Simulation summary

A Ga atom (neighbours O at 1.81, 1.83 and 1.88 Å; nearest metal Zn at 2.96 Å; 2.09 Å from the defect) with the most spin in its sphere at interstitial H (charge 0; as a hydroxyl; nearest metals Ga at 2.1 Å, Ga at 2.4 Å, Zn at 2.4 Å, Ga at 2.6 Å and Ga at 3.3 Å) in amorphous oxide with a metal composition of In:Ga:Zn = 1:4:1 was studied in HSE06 on r²SCAN geometries (remark: not checked against measurements; a learned potential made the glass; it may ionize in a larger cell; this method's Ga and In couplings were 30 to 70% too small in two measured radicals; the isotropic part lacks core polarization; this form is never the stable one in HSE06), where its ⁶⁹Ga isotropic hyperfine coupling constant equals 2160 MHz, its smallest-magnitude ⁶⁹Ga A-tensor principal value equals 2080 MHz, its ⁶⁹Ga hyperfine tensor eigenvalue of second-largest magnitude equals 2083 MHz and its ⁶⁹Ga hyperfine tensor eigenvalue of greatest magnitude equals 2317 MHz.
Within LAK on r²SCAN geometries, a Ga atom (neighbours O at 1.79, 1.82 and 1.83 Å; nearest metal In at 2.87 Å; 2.52 Å from the defect) with the most spin in its sphere at an O vacancy holding one H (charge 0; as H on metal; the missing O was bonded to 2 Ga and 1 Zn; nearest metals Ga at 1.9 Å, Zn at 1.9 Å, Ga at 2.5 Å, Ga at 3.2 Å and In at 3.4 Å) in amorphous oxide with a metal composition of In:Ga:Zn = 1:3:2 (remark: not checked against measurements; a learned potential made the glass; the isotropic part lacks core polarization; this form is never the stable one in HSE06) is found to have a ⁶⁹Ga isotropic hyperfine coupling constant of 1101 MHz, a smallest-magnitude ⁶⁹Ga A-tensor principal value of 1040 MHz, a ⁶⁹Ga hyperfine tensor eigenvalue of second-largest magnitude of 1043 MHz and a ⁶⁹Ga hyperfine tensor eigenvalue of greatest magnitude of 1222 MHz.
A Ga atom (neighbours O at 1.82, 1.86, 1.87 and 1.95 Å; nearest metal Ga at 2.98 Å; 4.5 Å from the defect) at an O vacancy holding one H (charge 0; as H on metal; the missing O was bonded to 3 Ga; nearest metals Ga at 1.5 Å, Ga at 1.8 Å, Ga at 2.1 Å, Ga at 3.2 Å and Ga at 3.7 Å) in amorphous Ga-Zn-O with Ga:Zn = 5:1 was studied in r2SCAN (remark: not checked against measurements; a learned potential made the glass; this method's Ga and In couplings were 30 to 70% too small in two measured radicals; the isotropic part lacks core polarization; this form is never the stable one in HSE06), where its ⁶⁹Ga isotropic hyperfine coupling constant equals 63.4 MHz, its smallest-magnitude ⁶⁹Ga A-tensor principal value equals 60.7 MHz, its ⁶⁹Ga hyperfine tensor eigenvalue of second-largest magnitude equals 61.3 MHz and its ⁶⁹Ga hyperfine tensor eigenvalue of greatest magnitude equals 68.3 MHz.
A Ga atom (neighbours O at 1.80, 1.83, 1.83 and 1.89 Å; nearest metal Zn at 2.90 Å; 4.4 Å from the defect) at an O vacancy holding two H (charge +1; as H2; the missing O was bonded to 1 In, 1 Ga and 1 Zn; nearest metals In at 2.1 Å, Zn at 2.4 Å, Zn at 2.9 Å, Ga at 3.0 Å and Ga at 3.2 Å) in amorphous InGaZnO₄ cooled from the melt at 3 K/ps was studied in r2SCAN (remark: not checked against measurements; a learned potential made the glass; it may ionize in a larger cell; this method's Ga and In couplings were 30 to 70% too small in two measured radicals; the isotropic part lacks core polarization; this form is never the stable one in HSE06), where its ⁶⁹Ga isotropic hyperfine coupling constant equals 124 MHz, its smallest-magnitude ⁶⁹Ga A-tensor principal value equals 120 MHz, its ⁶⁹Ga hyperfine tensor eigenvalue of second-largest magnitude equals 120 MHz and its ⁶⁹Ga hyperfine tensor eigenvalue of greatest magnitude equals 133 MHz.
Within LAK on r²SCAN geometries, a Ga atom (neighbours O at 1.82, 1.85, 1.88 and 1.88 Å; nearest metal Ga at 2.87 Å; 4.81 Å from the defect) at interstitial H (charge 0; as a hydroxyl; nearest metals Ga at 2.1 Å, Ga at 2.4 Å, Ga at 2.6 Å, Ga at 2.9 Å and Ga at 3.4 Å) in glassy Ga₂O₃ (remark: not checked against measurements; a learned potential made the glass; the isotropic part lacks core polarization; this form is never the stable one in HSE06) is found to have a ⁶⁹Ga isotropic hyperfine coupling constant of 41.9 MHz, a smallest-magnitude ⁶⁹Ga A-tensor principal value of 38.6 MHz, a ⁶⁹Ga hyperfine tensor eigenvalue of second-largest magnitude of 38.8 MHz and a ⁶⁹Ga hyperfine tensor eigenvalue of greatest magnitude of 48.4 MHz.
A Ga atom (neighbours O at 1.83, 1.84 and 1.89 Å; nearest metal Ga at 2.82 Å; 3.1 Å from the defect) with the most spin in its sphere at an O vacancy holding one H (charge 0; as H on metal; the missing O was bonded to 3 Ga; nearest metals Ga at 1.8 Å, Ga at 2.0 Å, Ga at 2.7 Å, Ga at 3.1 Å and Ga at 3.4 Å) in amorphous In-Ga-O with In:Ga = 1:5 was studied in r2SCAN (remark: not checked against measurements; a learned potential made the glass; this method's Ga and In couplings were 30 to 70% too small in two measured radicals; the isotropic part lacks core polarization; this form is never the stable one in HSE06), where its ⁶⁹Ga isotropic hyperfine coupling constant equals 2794 MHz, its smallest-magnitude ⁶⁹Ga A-tensor principal value equals 2720 MHz, its ⁶⁹Ga hyperfine tensor eigenvalue of second-largest magnitude equals 2724 MHz and its ⁶⁹Ga hyperfine tensor eigenvalue of greatest magnitude equals 2939 MHz.
Within r2SCAN, a Ga atom (neighbours O at 1.85, 1.86 and 1.87 Å; H at 1.70 Å; nearest metal Ga at 3.06 Å; 1.7 Å from the defect) at an O vacancy holding one H (charge 0; as H on metal; the missing O was bonded to 2 Ga and 1 Zn; nearest metals Ga at 1.8 Å, Ga at 2.0 Å, Zn at 2.4 Å, Ga at 3.6 Å and Ga at 3.7 Å) in amorphous Ga-Zn oxide (Ga:Zn = 1:1) (remark: not checked against measurements; a learned potential made the glass; this method's Ga and In couplings were 30 to 70% too small in two measured radicals; the isotropic part lacks core polarization; this form is never the stable one in HSE06) is found to have a ⁶⁹Ga isotropic hyperfine coupling constant of 377 MHz, a smallest-magnitude ⁶⁹Ga A-tensor principal value of 359 MHz, a ⁶⁹Ga hyperfine tensor eigenvalue of second-largest magnitude of 360 MHz and a ⁶⁹Ga hyperfine tensor eigenvalue of greatest magnitude of 413 MHz.
A Ga atom (neighbours O at 1.79, 1.82 and 1.83 Å; nearest metal Ga at 2.87 Å; 2.15 Å from the defect) at an O vacancy holding one H (charge 0; as H on metal; the missing O was bonded to 2 Ga and 1 Zn; nearest metals Zn at 1.6 Å, Ga at 1.9 Å, Ga at 2.2 Å, Zn at 3.3 Å and Zn at 3.6 Å) in amorphous Ga-Zn-O with Ga:Zn = 2:1 was studied in HSE06 on r²SCAN geometries (remark: not checked against measurements; a learned potential made the glass; this method's Ga and In couplings were 30 to 70% too small in two measured radicals; the isotropic part lacks core polarization; this form is never the stable one in HSE06), where its ⁶⁹Ga isotropic hyperfine coupling constant equals 357 MHz, its smallest-magnitude ⁶⁹Ga A-tensor principal value equals 307 MHz, its ⁶⁹Ga hyperfine tensor eigenvalue of second-largest magnitude equals 312 MHz and its ⁶⁹Ga hyperfine tensor eigenvalue of greatest magnitude equals 451 MHz.
A Ga atom (neighbours O at 1.86, 1.89, 2.01 and 2.07 Å; nearest metal Zn at 2.84 Å; 1.97 Å from the defect) with the most spin in its sphere at an O vacancy (charge +1; the missing O was bonded to 1 Ga and 3 Zn; nearest metals Ga at 2.0 Å, Zn at 2.1 Å, Zn at 2.3 Å, Zn at 2.4 Å and Zn at 3.5 Å) in amorphous Ga-Zn-O with Ga:Zn = 1:2 was studied in LAK on r²SCAN geometries (remark: not checked against measurements; a learned potential made the glass; the isotropic part lacks core polarization; this form is never the stable one in HSE06), where its ⁶⁹Ga isotropic hyperfine coupling constant equals 1530 MHz, its smallest-magnitude ⁶⁹Ga A-tensor principal value equals 1481 MHz, its ⁶⁹Ga hyperfine tensor eigenvalue of second-largest magnitude equals 1485 MHz and its ⁶⁹Ga hyperfine tensor eigenvalue of greatest magnitude equals 1623 MHz.